Computed values

Na2Be4(B2O5)(BO3)2 (P1, triclinic) by HSE06+D3 → calculated E_gap 6.95 eV
TlAsS2 (P21/c, monoclinic) by BEEF-vdW → calculated E_gap 1.85 eV [measured: band gap 1.8 eV (lorandite)]